First-principles data

Formula	Space group	measured	Method	Remark	CBM effective mass [m0]
Na₂HfF₆	Immm	-	PBEsol	-	4.00
14H-SiC	-	SiC (alpha, wurtzite, P63mc): electron mass = 0.6 m_e (300 K)	r²SCAN	-	0.46
BaSrZnBi₂	Cmc2₁	-	r²SCAN	doubtful: the gap is so narrow that the bands may be inverted	0.08
SrAl₂S₄	I422	-	MVS	-	0.60